crystal & symmetry & functional & volume [Å³/atom] \\
\hline
SnHf4Pt5S20 & P2/m, No. 10 & r2SCAN+rVV10 & 21 \\